Computed values

TS2 for Al–O bond cleavage in Al(OH)2(H2O)-OAl(OH)2(H2O) (Al2O3 cluster model) by aqueous H2PO4⁻, 3 further explicit waters, etchant at 1 mol/L, a path on which the metal first binds the new group; at this point: Al-O breaks by ωB97M-V/SMD//B3LYP-D4 -> Al-O Wiberg bond order (bond to the leaving group) 0.11